compound, system, theory, remark, result
Al-terminated θ-CuAl2(110) / 7 atomic planes of N-terminated rock-salt TaN(111) / Al-terminated θ-CuAl2(110) junction, "listed from the bottom up, matched at 3:7:3 surface cells, strained by up to 2.1%, each crystal's close-packed rows turned from the last one's by 17° then 17°", DFT-PBEsol, the same calculation in r2SCAN missed its lab check; an idealized interface; a layer is distorted or partly rebuilt; this functional has a lower form; counted to the lower form of the bare face, adhesion work of the lower CuAl2–TaN interface 0.91 J m-2; Wad (TaN/upper CuAl2) 0.87 J m-2
"oxygen-modified β-Si3N4(10-10) (formerly bare, 2 N substituted by 3 O, 6.0 per nm²)", "recoil ejection of SiO3 from the surface, kick along the outward normal to the group SiO3 as a whole with ligands that it shared with its neighbours, which has 1 Si-O and 3 O-Si bonds to the surface and whose Si lies 2.42 Å below the highest atom, 1.32 nm² cell at 0 K", r2SCAN molecular dynamics, not checked against measurements; it probably has to squeeze past another atom; the threshold for a recoil of one of its atoms alone could be quite different, threshold recoil energy for ejection of Si as SiO 28.9 eV